DFT results

We ran r²SCAN on manganese at the titanium position in TiAl₂ [No. 194] (site fraction 1/12) and found that its lattice constant a is 5.117 Å, its cell parameter along the c axis is 8.365 Å, its average distance from the impurity site to the 16 nearest atoms is 3.042 Å and its lattice volume change on a per-atom basis is 0.001 %.
We ran PBEsol on a (110) surface slab of CsH₂N (approximately 10 Å thick, indexed in the ordered unit cell, with Li on the outermost H sites) and found that its thickness between the outermost atoms is 10.80 Å and its first-neighbor distance from a substitutional site to the film's host atoms is 1.740 Å.
When Sc₂GaSn₃ [No. 141] is calculated with r²SCAN, the lattice constant a is 4.155 Å, the cell parameter along the c axis is 30.71 Å, the crystallographic density D_x is 6.461 g cm⁻³, the mean nearest-neighbour distance is 2.957 Å and the closest atom–atom distance is 2.938 Å.
We ran r²SCAN on CsAcS2 [R3m] and found that its ΔE_f is -2.2 eV per atom.